Calculated properties

Q: What does HSE06 give for Bi substituting for Sc in SrSc2O4 [Cmcm] (1 in 12)?
A: The lattice constant a is 3.211 Å, the lattice constant b is 10.51 Å, the lattice constant c is 10.67 Å, the mean distance from the doped site to its 6 nearest neighbours is 2.333 Å and the change in volume per atom is 2.616 %.

Task: estimate the mBEEF result for a sheet of ordered ZrS$_{0.5}$Se$_{1.5}$ [Pmn2$_{1}$, orthorhombic] (4 layers thick) (remark: doubtful).
Answer: ionization energy 6.08 eV

Q: What does HISS give for the (010) surface of Zn2SeTe [Cm] (8.3 Å film)?
A: The electron affinity is 3.19 eV.

Q: What does HISS give for the ScIrO$_{4}$ (001) surface [P2$_{1}$/c, monoclinic] (thickness t = 7.0 Å)?
A: The electron affinity is 6.03 eV.